{"compound": "trigonal SnSi₄C", "space_group": "No. 156", "system": "V_Si⁰ center (next to 3 C and 1 Si), biaxial ε∥ = -1.6%, (0001) plane in the ordered lattice's basis, cell size 24 atoms, μi at pure-element values", "method": "PET-OMat-S (machine-learned potential)", "defect formation energy [eV]": -1.02}
{"compound": "cubic K₂TaNbO₆", "space_group": "No. 225", "system": "V_K⁰ center, 40-atom cell, chemical potentials of the pure elements", "method": "rSCAN", "remark": "doubtful: it includes the strain energy of another functional's geometry", "defect formation energy [eV]": 4.82}
{"compound": "Ge7Si", "space_group": "R3m", "system": "neutral Ge-on-Si antisite, 32-atom cell, Si-rich", "method": "DFT (LDA)", "remark": "doubtful: it includes the strain energy of another functional's geometry", "defect formation energy [eV]": -0.15}
{"compound": "C2As2Te", "space_group": "P-3m1", "system": "neutral As vacancy, 35-atom cell, from the pure elements", "method": "SevenNet-l3i5 (machine-learned potential)", "remark": "doubtful: it includes the strain energy of another functional's geometry", "defect formation energy [eV]": 3.36}
{"compound": "RuPt4", "space_group": "I4/mmm", "system": "neutral Pt-on-Ru antisite, 25-atom cell, Pt-rich", "method": "PW91", "remark": "doubtful: it includes the strain energy of another functional's geometry", "defect formation energy [eV]": 0.14}
{"compound": "Pt2SSe2Te", "space_group": "P3m1", "system": "neutral S-on-Se antisite (site 1 of 2), 24-atom cell, from the pure elements", "method": "PBE+D3(BJ)", "defect formation energy [eV]": 0.00}
{"compound": "SiGe", "space_group": "P1", "system": "neutral Ge vacancy (site 2 of 4), 32-atom cell, Ge-rich", "method": "vdW-DF-cx", "remark": "doubtful: it includes the strain energy of another functional's geometry", "defect formation energy [eV]": 2.83}
{"compound": "monoclinic NaSi₂N₃", "space_group": "No. 8", "system": "V_N⁰ center (5-fold site), 36-atom cell, chemical potentials of the pure elements", "method": "DFT-PBEsol", "remark": "doubtful: it relaxed to a cell whose proportions differ from the given one's by over 8%", "defect formation energy [eV]": 4.93}
{"compound": "hexagonal CdZn₂O₃", "space_group": "No. 186", "system": "V_O⁰ center (next to 1 Cd and 3 Zn), 36-atom cell, chemical potentials of the pure elements", "method": "PBE+D3", "remark": "doubtful: it includes the strain energy of another functional's geometry", "defect formation energy [eV]": 3.09}
{"compound": "monoclinic K₃ClI₂", "space_group": "No. 12", "system": "Oᵢ⁰ center, biaxial ε∥ = +2.4%, (112̄0) plane in the ordered lattice's basis, cell size 24 atoms, μi at pure-element values", "method": "MACE-MPA-0 (machine-learned potential)", "remark": "doubtful", "defect formation energy [eV]": 0.32}
{"compound": "trigonal In₂GaAlN₄", "space_group": "No. 156", "system": "V_Al⁰ center, 32-atom cell, chemical potentials of the pure elements", "method": "DFT-PBEsol", "defect formation energy [eV]": 8.51}
{"compound": "rhombohedral MgZnSi₂O₆", "space_group": "No. 146", "system": "Zn_Mg⁰ center, 40-atom cell, chemical potentials of the pure elements", "method": "MACE-MPA-0+D3(BJ) (machine-learned potential)", "defect formation energy [eV]": 3.23}
{"compound": "orthorhombic ordered Mo₀.₅W₀.₅Si₂", "space_group": "No. 65", "system": "V_Mo⁰ center, 36-atom cell, chemical potentials of the pure elements", "method": "DFT-PBEsol", "defect formation energy [eV]": 3.78}
{"compound": "orthorhombic Ta₂WMoC₄", "space_group": "No. 38", "system": "V_Ta⁰ center (site 1 of 2), 24-atom cell, chemical potentials of the pure elements", "method": "DFT-r2SCAN", "defect formation energy [eV]": 4.84}
{"compound": "rhombohedral antimony telluride", "space_group": "No. 166", "system": "Te_Sb⁰ center, supercell size: 35 atoms, chemical potential limit: Sb-rich", "method": "PET-OMAD-S+D3(BJ) (machine-learned potential)", "defect formation energy [eV]": 0.72}
{"compound": "monoclinic Ge₂Si₃C₃Sn₂", "space_group": "No. 8", "system": "V_Si⁰ center (site 3 of 3), 30-atom cell, chemical potentials of the pure elements", "method": "MACE-MPA-0 (machine-learned potential)", "defect formation energy [eV]": 0.46}